First-principles data

We ran HSE06-D3(BJ)//r²SCAN+rVV10 on the reaction Hf(SCH3)4* → Hf vacancy + Hf(SCH3)4(g) at a top Hf atom (originally bonded to 6 F) on HfF4 (100) (A = 1.52 nm² per surface cell) (remark: not checked against measurements; a state may be metastable) and found that its desorption energy of the etching product is 3.75 eV. We ran PBEsol ΔSCF on HSE06 geometries on an O atom (bonded to 2 Si at 1.66 to 1.67 Å and 1 La at 2.71 Å; 2.5 Å from the defect's centre; at the SiO2/HfO2 interface nearest the channel's upper face) at an O vacancy with added F (charge +1; at the SiO2/HfO2 interface nearest the channel's upper face) in a stack of Si(001)-supported HfO2/SiO2 containing La dopants (remark: atoms' shifts narrowly missed their lab check; one small model of the interface; a final state kept from drawing electrons into an empty level) and found that its O 1s XPS peak shift on the binding-energy scale, measured from the mean position inside the defect-free amorphous SiO2 covering the top of the channel is 0.87 eV, its initial-state part of the O 1s shift relative to the mean line inside the amorphous SiO2 on the channel's upper face without the defect is 1.06 eV and its final-state ΔE_B of O 1s relative to the mean line in amorphous SiO2 on the channel's upper surface without the defect is -0.19 eV. When an O atom (bonded to 1 In, 1 Ga and 1 Zn; 3.54 Å from the defect) at an O vacancy (charge 0; the missing O was bonded to 1 In and 2 Zn; nearest metals Zn at 1.6 Å, Zn at 1.7 Å, In at 1.8 Å, Zn at 2.8 Å and In at 3.0 Å) in amorphous In-Ga-Zn oxide (In:Ga:Zn = 1:1:4) is calculated with r2SCAN (remark: not checked against measurements; a learned potential made the glass; with the core hole its sign may differ), the initial-state chemical shift of the O 1s binding energy from its mean in the defect-free film is -0.54 eV and the initial-state O 1s core-level binding energy shift relative to the same atom in the defect-free structure is -0.32 eV. When the etch step (*Ge)2(*GeH)Ge(OH) + H2O(g) → (*Ge)(*GeH)Ge(OH)2 + *GeH (H2O breaking the Ge-Ge back bond) on Ge(100)-(2×1):H with one H per dimer atom (1.28 nm² slab model) is calculated with r²SCAN+rVV10, the Ge-O distance at the transition state (a bond that the reaction forms) is 1.93 Å, the Ge-H distance at the transition state (a bond that the reaction forms) is 1.81 Å, the scissile O–H bond length in the transition structure is 1.21 angstrom, the TS bond distance of the Ge–Ge bond cleaved in the reaction is 3.43 angstrom and the lower limit for the imaginary reaction-coordinate frequency of the activated complex is 777 1/cm. When the gas-phase formation of Pt(OH)2(CO)2 and CH4 from Pt(CH3)(OH)(CO)2 and H2O by protonolysis is calculated with ωB97X-D3(BJ), the ΔS_r(T = 298 K, P = 1 bar) is -12.1 J/(mol K) and the zero-point vibrational energy contribution to the heat of reaction is 2.9 kJ mol⁻¹. We ran optB88-vdW//rev-vdW-DF2 on O loss from MoO2Br2* to give MoOBr2* and O* on the Si-terminated (110) facet of Mo3Si already carrying 5.9 I adatoms per nm² (lateral cell area: 1.35 nm²) (remark: the same calculation in rev-vdW-DF2 missed its lab check on clean surfaces' barriers; the layer rearranges into a higher form than its reference, and a lower one may exist) and found that its forward activation barrier from the adsorbed reactant is 0.39 eV, its E_TS − E(gas-phase reactant) is -0.26 eV and its transition-state destabilization relative to the clean surface, both energies referenced to the gas (positive = less stable) is 2.33 eV. We ran HISS on Ca on Al's site next to a vacancy of Al in wurtzite AlN [P63mc] (net spin 2 μB at charge +2 and 1 μB at charge +1) (remark: the same atoms are lower as another defect) and found that its mass-weighted atomic displacement between the relaxed +2 and +1 charge states is 1.37 amu^½ Å and its largest single-atom relaxation between charge states +2 and +1 is 0.13 angstrom. We ran LC-ωPBE-D3(BJ)/SMD//B3LYP-D4 on the aqueous reaction of water with the SiGe model cluster Ge(SiH3)(OH)2-SiH3 that breaks the Ge–Si bond (direct mechanism in pure water, no adduct, 6 extra explicit H2O) (remark: this method missed its lab check; the change with temperature is unreliable; ωB97M-V's barriers for Ge and SiGe are far above those from measured etch rates) and found that its common logarithm of the transition-state theory (TST) rate per bond per second in pure water at 80 °C is -12.6 and its common logarithm of the transition-state theory (TST) rate per bond per second in pure water at 160 °C is -9.7.